DFT results

Q: What does LDA+U give for KFeO3 (R3)?
A: The net magnetic moment is 0.0 μB/atom.